First-principles data

HSE06 on r2SCAN geometries run on InGaZnO4 in the amorphous state, Ga atom (bonded to 4 O; to 5 O without the defect; 2.26 Å from the defect) at an O vacancy (charge +2; the missing O was bonded to 2 Ga and 1 Zn; nearest metals Zn at 1.6 Å, Ga at 2.3 Å, Ga at 2.3 Å, Ga at 2.6 Å and Ga at 3.2 Å) (remark: such values missed their lab check; a learned potential made the glass) finished: quadrupole interaction constant C_Q of the ⁷¹Ga nucleus = 25.3 MHz